Computed values

* NbCoCuIn (F-43m), (110) surface, 10.8 Å film: r2SCAN meta-GGA work function 4.50 eV
* AlNi2Mo(110) surface (P4/mmm, #123), film 5.7 angstroms in thickness: r2SCAN meta-GGA work function 4.56 eV
* InTi2N(11-20) surface (R3m, #160), film 6.1 angstroms in thickness: r²SCAN+SOC work function 3.51 eV
* AlPd5Mg2(100) surface (Pbam, #55), film 10.8 angstroms in thickness: vdW-DF2 work function 4.46 eV
* Al5AgNi4(101) surface (P4/mmm, #123), film 11.3 angstroms in thickness: optB86b-vdW work function 4.50 eV
* Zr3Ir2PdAl3, (10-10) film, about 12 Å thick (on the ordered crystal's own axes), with Hf for the outermost Zr: r2SCAN meta-GGA work function 4.18 eV
* Sc3Rh2, (0001) film, about 11 Å thick: MS1 work function 2.76 eV
* Ta2WMo8 (C2/m), (001) surface, 13.6 Å film: HSE06 hybrid DFT work function 3.61 eV
* MoTi5(001) surface (P-1, #2), film 13.2 angstroms in thickness: WC work function 3.60 eV
* Cr8W(110) surface (I4/mmm, #139), film 6.1 angstroms in thickness: r2SCAN meta-GGA work function 4.87 eV
* ordered Zr0.75Ti0.25N(100) surface (I4/mmm, #139), film 4.5 angstroms in thickness: r²SCAN+SOC work function 2.52 eV
* NbTiO4, (110) film, film thickness ca. 7 Å, Miller indices {100} in the underlying tetragonal lattice, Se substitution at the outermost O positions: DFT (PBEsol) work function 5.25 eV
* PtZrSi2(001) surface (Cmcm, #63), film 9.8 angstroms in thickness: r2SCAN meta-GGA work function 4.46 eV
* MoVAs4(010) surface (Cm, #8), film 6.5 angstroms in thickness: r2SCAN meta-GGA work function 4.75 eV
* Au3Pt(11-20) surface (P-6m2, #187), film 5.6 angstroms in thickness: HSE06 hybrid DFT work function 5.04 eV
* CoIrGe2(110) surface (P4/mmm, #123), film 6.2 angstroms in thickness: r2SCAN meta-GGA (remark: doubtful) work function 4.79 eV
* Pd3Se(110) surface (Cmcm, #63), film 13.6 angstroms in thickness: HISS work function 5.22 eV
* Bi2ScSbSe6, Se-site As (site 2 of 6) in a sheet, 1-in-24 replacement: DFT-LDA (remark: doubtful) work function 6.01 eV
* PdTi, (100) film, thickness of about 11 Å, with substitution of the outermost Pd by Pt: optB88-vdW work function 4.30 eV
* Al2Ru(001) surface (I4/mmm, #139), film 4.2 angstroms in thickness: DFT-LDA work function 3.59 eV
* TiMo3 (Fm-3m), (110) surface, 8.8 Å film: r2SCAN meta-GGA work function 4.48 eV
* NbNiB2 (Pnma), (001) surface, 8.1 Å film: r²SCAN+rVV10 work function 4.84 eV
* GaIr2TiLa(100) surface (I-4m2, #119), film 4.1 angstroms in thickness: DFT (PBEsol) work function 3.65 eV
* LiYCu2P2 (P-3m1), (10-10) surface, 10.2 Å film: optB88-vdW work function 4.49 eV